Calculated properties

## CsScSe2 (space group R-3m, No. 166)
hybrid DFT (HSE06) results
calculated energy band gap: 2.16 eV

## FeAl3N4 (space group P-43m, No. 215)
hybrid DFT (HSE06) results
calculated energy band gap: 2.91 eV

## ordered CaIn2As1.5P0.5 (space group P3m1, No. 156)
G0W0 with spin-orbit coupling results
calculated energy band gap: 0.87 eV

## CaO2 (space group C2/c)
hybrid DFT (HSE06) results
calculated energy band gap: 5.26 eV